substitutional Ge at a site 2.1 Å below the Cu(111) surface | rev-vdW-DF2 (remark: this method missed its lab check on pure metals) | E_sub (Ge replacing Cu, solid Ge and Cu as references): 0.09 eV | segregation energy E_seg with respect to the same type of site at a depth of 4.1 Å (negative if this site is favoured): 0.06 eV
N on O's site in amorphous InGaZnO4 of low density (5.53 g/cm³), at an O site originally bonded to Zn at 2.07 Å, In at 2.09 Å, In at 2.15 Å, Zn at 2.17 Å, Fermi level at the conduction band minimum, against ½N2 and ½O2 | r2SCAN (remark: a learned potential made the glass; not checked against measurements, and a related check on crystals missed; a single hole may be bound too weakly; one site in one model) | charged-state formation energy (q = 0): 4.41 eV
the gas-phase dissociative ionization e⁻ + WCpH2 → WCpH⁺ + H + 2 e⁻ | B2GP-PLYP-D3(BJ)//ωB97X-D3(BJ) (remark: not checked against measurements; a ground state's spin is unsure) | reaction threshold energy from thermochemistry at 0 K: 9.20 eV
pristine Co(0001), reaction Hacac → acac* + H* (by O-H scission; Hacac = acetylacetone (enol)), simulation cell cross-section 0.84 nm² | r²SCAN+rVV10 | O–H separation at the saddle point for the bond that breaks: 1.36 Å | lower limit of the transition-state imaginary frequency: 1309 cm-1
electron-impact ion-pair formation from gas-phase Te(SiH3)2 producing Te(SiH3)⁻ and SiH3⁺ | ωB97M-V//ωB97X-D3(BJ) (remark: not checked against measurements) | reaction threshold energy from thermochemistry at 0 K: 8.33 eV
S_Ru at the Σ3 (111)[1-10] STGB in CsCl-type RuAl, solute concentration at the boundary of 1 atom/0.62 nm² | RPBE (remark: not checked against measurements; the fracture surfaces are metastable) | Rice-Wang change in work of separation per solute atom, solute at its most stable site on either fracture surface (negative if embrittling): -2.64 eV
gas-phase reaction Mg(iPr-amd)2 + H2O → Mg(OH)(iPr-amd) + HiPr-amd, iPr-amd: N,N'-diisopropylacetamidinato | ωB97M-V | transition-state imaginary wavenumber (magnitude): 46 cm-1 | TS O-H bond distance (cleaving bond): 1.024 Å | TS Mg-N bond distance (cleaving bond): 2.614 Å | r‡(N···H), forming: 1.652 Å | r‡(Mg···O), forming: 2.051 Å
dissociation of adsorbed SiBr3I into SiBr3* and I* on Si-terminated C54 TiSi2(111) | RPBE//rev-vdW-DF2 | E_TS relative to the gas-phase reactant: 0.64 eV
alpha-quartz silicon dioxide [P3_221, no. 154], C–H defect pair (C_Si–H_i), charge -1, atom: O with 1 C at 1.41 Å and 1 Si at 1.63 Å, 1.4 Å from the defect | HSE06 ΔSCF on r²SCAN geometries (remark: such values missed their lab check) | binding-energy shift of the O 1s photoemission peak from its position in the defect-free material: -0.78 eV
non-crystalline In-Ga oxide of metal composition In:Ga = 2:1, O atom (bonded to 2 In and 2 Ga; 3.85 Å from the defect) at interstitial H (charge -1; as H on metal; nearest metals In at 1.8 Å, In at 2.2 Å, Ga at 2.3 Å, In at 2.6 Å and Ga at 3.5 Å) | LAK on r²SCAN geometries (remark: such values missed their lab check; a learned potential made the glass; usually not the lowest form at this charge) | ¹⁷O quadrupole coupling C_Q (eQV_zz/h): -3.10 MHz
the aqueous cleavage of the Si-N bond of SiF3-NHSi(OH)3 (a cluster model of silicon nitride) by HF with H3O⁺, 3 further explicit waters, etchant at 1 mol/L, its parts already together, associative path | ωB97M-V/SMD//B3LYP-D4 (remark: this method missed its lab check; ωB97M-V's Si-N barriers are far below those from measured etch rates) | gas-phase electronic contribution to the activation free energy at 25 °C: -3.8 kJ mol⁻¹ | continuum solvation term of the activation Gibbs energy ΔG‡ at 25 °C: 59.8 kJ mol⁻¹ | ZPE part of the Gibbs barrier (25 °C): -14.2 kJ mol⁻¹ | ΔH_therm contribution to ΔG‡(25 °C): 0.2 kJ mol⁻¹ | entropy term (-TΔS) of the free energy barrier at 25 °C: -3.3 kJ mol⁻¹
Pt atom adsorbed on the surface of a freestanding 1T-HfS2 monolayer | HSE06 (remark: such sites, shapes and spins missed their lab check) | Pt atom height h relative to the outer atomic plane of the sheet at charge +1: 0.56 Å | Bader net charge on platinum in charge state +1: -0.04 e | μ_spin, net, at charge 0: 0.0 Bohr magnetons | Pt–S bond length to the nearest neighbor (q = 0): 2.34 Å | Pt atom height h relative to the outer atomic plane of the sheet at charge 0: 0.55 Å | Bader net charge on platinum in charge state 0: -0.22 e
Al2Y [Fd-3m, no. 227], 0.2 atomic percent excess yttrium | RPBE + transition-state theory with r²SCAN vibrations (remark: the same calculation in r2SCAN missed its lab check on diffusion in compounds; a lower path may exist) | local Arrhenius slope at 300 °C, as an activation energy, of the net-transport (not tracer) diffusivity of Al: 1.74 eV | log10 of the mass-transport (non-tracer) diffusion coefficient of Al in cm²/s at 100 °C: -25.9 | log10 of the mass-transport (non-tracer) diffusion coefficient of Al in cm²/s at 300 °C: -17.7 | log10 of the mass-transport (non-tracer) diffusion coefficient of Al in cm²/s at 400 °C: -15.4
gas-phase dissociative electron attachment e⁻ + Hdmamp → CH3C(CH2)(CH3)OH + NMe2⁻, parent molecule: 1-dimethylamino-2-methyl-2-propanol | ωB97M-V//ωB97X-D3(BJ) (remark: not checked against measurements) | reaction threshold energy from thermochemistry at 0 K: 2.91 eV
third transition state in the aqueous oxidation of the Si-Si bond of Si(GeH3)(SiH3)(OH)-SiH3 (a cluster model of SiGe) by peracetic acid, 3 further explicit waters, etchant at 1 mol/L, multistep oxidation; at this point: Si-O forms, Si-Si breaks, O-O breaks and 3 H transfers | B3LYP-D4/C-PCM | r(Si–Si_leaving): 2.426 Å | abs(ν_imag): 460 cm-1
glassy phosphosilicate network of composition Si32P4O74 with 0.125 P atoms per Si, reaction P-O + HCl → P-Cl + H-O of one molecule with one P-O bond, lowest among the bonds of this kind examined | r²SCAN+rVV10 (remark: barely checked against measurements; the glass is a bond-switching model; probably about 0.2 eV too low, to judge by coupled cluster on molecules; a higher saddle may lie on the way) | E(TS) − E(free molecule) − E(empty glass): 1.19 eV
amorphous InGaZnO_x (In/Ga/Zn molar ratio 1/4/1), Ga atom (neighbours O at 1.85, 1.89 and 1.89 Å; nearest metal Ga at 2.96 Å; 1.71 Å from the defect) with the most spin in its sphere at an O vacancy (charge +1; the missing O was bonded to 1 In and 2 Ga; nearest metals Ga at 1.7 Å, In at 2.2 Å, Ga at 2.7 Å, In at 3.4 Å and Ga at 3.4 Å) | HSE06 on r²SCAN geometries (remark: not checked against measurements; a learned potential made the glass; this method's Ga and In couplings were 30 to 70% too small in two measured radicals; the isotropic part lacks core polarization; this form is never the stable one in HSE06) | ⁶⁹Ga Fermi-contact hyperfine constant: 2437 MHz | ⁶⁹Ga principal HFCC (smallest in magnitude): 2374 MHz | intermediate-magnitude ⁶⁹Ga A-tensor principal component: 2379 MHz | ⁶⁹Ga hyperfine principal value (largest in magnitude): 2557 MHz
unmodified HfO2(-111) in the monoclinic phase, ordered monolayer of the carboxylic acid C12H22O2 (R-COOH → RCOO* + H*, R = undec-10-enyl, H* on a surface anion), packing density 4.58 molecules/nm², 2 per supercell | optB88-vdW on rev-vdW-DF2 geometries (remark: this kind of calculation missed its lab check; such changes were mostly too negative) | ΔWF upon coating (vacuum-level offset, band bending not included): -1.23 eV
oxidative addition reaction Ir(CH2CHCH2)(CO)3 + SiH2Cl2 → Ir(CH2CHCH2)(SiH2Cl)Cl(CO)3 in the gas phase | PBE0-D3(BJ)//ωB97X-D3(BJ) (remark: the same calculation in ωB97M-V missed its lab check on transition metals' reaction enthalpies) | ΔH_rxn at 298 K: 20.9 kJ mol⁻¹
bare Mo(110) surface, O atom (in CH3O; bonded to C, and to 3 Mo of the surface) of reacted MeOH (split into CH3O (on Mo) and H (on Mo)), at a coverage of 0.89/nm² | r²SCAN on r²SCAN+rVV10 geometries (remark: other products may be lower) | ground-state QTAIM charge of O: -1.21 e | Bader charge of O with the core hole (hole charge included): -0.78 e | Bader electron gain ΔN of the adsorbate in response to core ionization (overestimates the transferred charge): 0.46
freestanding (111)-oriented film of cubic ZrO2 (P-43m, 5 cation layers thick), symmetry-restricted, without adsorbates | r²SCAN+rVV10 (remark: this method missed its lab check; keeps its phase only while its symmetry is held) | expansion (+) or contraction (−) of the 1–2 cation layer spacing relative to bulk (numbering starts at the face with the higher vacuum level): -1.7 % | expansion (+) or contraction (−) of the 2–3 cation layer spacing relative to bulk (numbering starts at the face with the higher vacuum level): 0.1 % | expansion (+) or contraction (−) of the 3–4 cation layer spacing relative to bulk (numbering starts at the face with the higher vacuum level): 0.0 % | expansion (+) or contraction (−) of the 4–5 cation layer spacing relative to bulk (numbering starts at the face with the higher vacuum level): -1.7 %
amorphous InGaZnO_x (In/Ga/Zn molar ratio 1/2/1), O atom (bonded to 1 Ga and 2 Zn; 2.87 Å from the defect) at an O vacancy (charge +2; the missing O was bonded to 3 Ga; nearest metals Ga at 2.5 Å, Ga at 2.7 Å, Ga at 3.3 Å, Zn at 3.3 Å and Zn at 3.4 Å) | r2SCAN (remark: such values missed their lab check; a learned potential made the glass; includes a lasting rearrangement of the glass) | ¹⁷O quadrupole coupling C_Q (eQV_zz/h): 4.32 MHz | EFG asymmetry parameter η: 0.81
protonolysis reaction TaF5(g) + N2H4(g) → Ta(NH2NH)F4(g) + HF(g) | CCSD(T)//ωB97X-D3(BJ) (remark: the same calculation in ωB97M-V missed its lab check on activation energies; the saddle lies below the separated products; its basis overbinds saddles with such heavy atoms, so the barrier is probably too low) | ΔH‡(298 K) relative to separated reactants on the singlet surface: 12.1 kJ mol⁻¹
α-Al2O3 [R-3c], Cl on O's site next to a vacancy of Al, charge -1, spin 1/2, about C1 symmetry | PBEsol on HSE06 geometries | total aluminum spin population: 0.00 electrons | total chlorine spin population: 0.09 electrons | total oxygen spin population: 0.90 electrons
4H-carborundum, B at the Si position, at the h site of Si, total magnetic moment 1 μ_B for q = 0 and 0 μ_B for q = -1 | r2SCAN (remark: such barriers missed their lab check, and real ones can be far lower) | classical electron trapping barrier from configuration-coordinate potential energy curves, defect charge 0 before capture: 1.16 eV
a single Au adatom on Ni(111) | r²SCAN+rVV10 (remark: this method missed its lab check on metal adatoms) | adsorption energy referenced to the isolated gas-phase atom (negative if bound): -3.591 eV
exchange reaction WCl6(g) + SiH2Cl2(g) → WHCl5(g) + SiHCl3(g) | transition-state theory with Eckart tunneling on CCSD(T)//ωB97X-D3(BJ) (remark: not checked against measurements; its basis overbinds saddles with such heavy atoms, so the barrier is probably too low) | log10 of the high-pressure-limit rate constant (cm³ molecule⁻¹ s⁻¹) at 100 °C: -27.7 | log10 of the high-pressure-limit rate constant (cm³ molecule⁻¹ s⁻¹) at 200 °C: -24.9 | log10 of the high-pressure-limit rate constant (cm³ molecule⁻¹ s⁻¹) at 300 °C: -23.1 | log10 of the high-pressure-limit rate constant (cm³ molecule⁻¹ s⁻¹) at 400 °C: -21.8
elemental rubidium [Im-3m, no. 229] | PBEsol | a-axis length: 5.569 Å; vs lab value: a = 5.62 Å (bcc, equilibrium value at absolute zero)
gas-phase dissociation Zr(CH2Ph)Cl3 → Zr(CH2Ph)Cl2 + Cl | PBE0-D3(BJ)//ωB97X-D3(BJ) (remark: not checked against measurements) | bond cleavage energy at 0 K: 4.69 eV
alpha-gallium(III) nitride, Se at the N position, charge state +1 | r2SCAN (remark: such values missed their lab check) | initial-state E_B(defective) − E_B(pristine) for N 1s, averaged over 3 atoms 3.2 Å from the defect center: 0.40 eV | initial-state E_B(defective) − E_B(pristine) for N 1s, averaged over 9 atoms 3.3 Å from the defect center: 0.46 eV
C14 HfAl2 [P6_3/mmc, no. 194], r2SCAN-optimized geometry | HSE06 | ρλ along the a axis at constant λ: 42.0 ×10⁻¹⁶ Ω m² | ρλ along the c axis at constant λ: 38.5 ×10⁻¹⁶ Ω m² | resistivity × mean free path (constant MFP, based on direction-averaged conductivity): 40.7 ×10⁻¹⁶ Ω m²
gas-phase dissociative electron attachment e⁻ + W(NMe2) → W⁻ + NMe2 | ωB97M-V//ωB97X-D3(BJ) (remark: not checked against measurements) | reaction threshold energy from thermochemistry at 0 K: 2.54 eV